Simulation summary

r2SCAN-L run on ZrTeHI in R3m (remark: doubtful: it includes the strain energy of another functional's geometry) finished: formation energy = -0.97 eV per atom